Simulation summary

Ba2CrF6 (Pmmm) by r²SCAN+U -> formation enthalpy -3.54 eV per atom
Cs₃NiO₄ (Imm2, No. 44) by r²SCAN+rVV10 -> formation enthalpy -1.20 eV per atom
Bi2PtO2Br4 (P21/m) by r²SCAN+rVV10 -> formation enthalpy -0.92 eV per atom
AgTe₂I (P2₁/c, No. 14) by r²SCAN+D3 -> formation enthalpy -0.14 eV per atom
InCrS₂ (R3m, No. 160) by r²SCAN+rVV10 -> formation enthalpy -0.79 eV per atom
CmAu (Pnma, No. 62) by r²SCAN -> formation enthalpy -0.81 eV per atom
LiZnFeV2O8 (Cm) by r²SCAN+U -> formation enthalpy -2.15 eV per atom
monoclinic Ga₂Se₃ by r²SCAN+rVV10 -> formation enthalpy -0.69 eV per atom [measured: Ga2Se3 (phase not stated): formation enthalpy = -406 kJ/mol, or -0.8416 eV/atom]